Task: estimate the PBE result for Zr$_2$CN (P4/mmm).
Answer: DOS near E$_F$ (about ±0.4 eV) 0.264 states/eV per atom